[r²SCAN] ReSi [P-6m2], (11-22) surface: surface energy = 2.57 J/m²
[r²SCAN] RuSi7 [R-3], (41-50) surface: surface energy = 1.30 J/m²
[r2SCAN+rVV10] Bi2Sb (031) [Pmma]: surface energy = 0.41 J/m²
[r²SCAN] KNb(BO3)2 (0001) [R-3], same orientation, cut at a different position (remark: may be polar): surface energy = 0.92 J/m²
[r²SCAN] TaCu3Po4 (012) [Fmm2] (remark: may be polar): surface energy = 0.33 J/m²
[r2SCAN+rVV10] Sb2TeS2 (100) [Pnma]: surface energy = 0.17 J/m²
[r²SCAN] Ag3In8Ga (20-1) [C2]: surface energy = 0.59 J/m²
[r²SCAN] LuScPdB3C3Bi (01-15) [R3]: surface energy = 1.48 J/m²
[r²SCAN] cubic perovskite BaRuO3 (100): surface energy = 1.12 J/m²
[r2SCAN+U] NiCr2O7 (110) [I41/a] (remark: perhaps lowered by a distortion): surface energy = 0.22 J/m²
[r²SCAN] LiLa2Mg3 [R-3m], (02-21) surface: surface energy = 0.79 J/m²
[r2SCAN+D4] HfSeS [P3m1], (0001) surface: surface energy = 0.11 J/m²
[r²SCAN] ordered Hf0.5Ti0.5O2 (010) [C2/c]: surface energy = 0.77 J/m²
[r²SCAN] W2C (111) [Pbcn]: surface energy = 2.82 J/m²
[r2SCAN+rVV10] K2TlP7 (001) [Cc]: surface energy = 0.28 J/m²
[r²SCAN] gallium β-alumina (GaAl11O17), (0001)-oriented surface, same orientation, cut at a different position (remark: may be polar): surface energy = 1.14 J/m²
[r²SCAN] Mg5In2Ga (411) [I4/mcm]: surface energy = 0.65 J/m²
[r2SCAN+rVV10] TiSnCl6 [R-3], (2-1-13) surface: surface energy = 0.24 J/m²
[r²SCAN] Ac2O3 [Pnma], (110) surface (remark: perhaps lowered by a distortion): surface energy = 0.88 J/m²
[r²SCAN] FeIn (111) [P4/mmm]: surface energy = 0.84 J/m²
[r²SCAN] BaPt3Ge2 (11-21) [P6/mmm] (remark: perhaps lowered by a distortion): surface energy = 0.51 J/m²
[r2SCAN+U] double perovskite Ba2NiWO6 (111) (remark: may be polar): surface energy = 1.70 J/m²
[r2SCAN+rVV10] (C2H6)(CH4)(HCl)2(PCl2F) [P1], (112)-oriented surface (remark: may be polar): surface energy = 0.23 J/m²
[r2SCAN+rVV10] Mg4HgCd2ZnSb16 (100) [P1]: surface energy = 0.54 J/m²
[r²SCAN] ZrSnO4 (130) [Cmmm]: surface energy = 1.46 J/m²
[r²SCAN] MgScCrS4 (110) [Imma] (remark: may be polar): surface energy = 0.81 J/m²
[r2SCAN+D4] SbP (010) [Cmc21]: surface energy = 0.22 J/m²
[r²SCAN] Hg11ZnS12 (22-1) [P1]: surface energy = 0.18 J/m²
[r2SCAN+rVV10] ordered ScGa0.5Al2.5 (111) [P4/mmm]: surface energy = 1.61 J/m²
[r2SCAN+rVV10] Cu2PaTe3 (023) [Cmcm]: surface energy = 0.79 J/m²
[r²SCAN] ordered Ge0.75Si0.25O2 (110) [Cmmm]: surface energy = 1.21 J/m²
[r²SCAN] C11b NbSi2 (110) [I4/mmm]: surface energy = 1.96 J/m²